Calculated properties

## Sn8Fe7 (P2/m)
r2SCAN results
D(EF) with spin-orbit interaction: 0.44 per eV per atom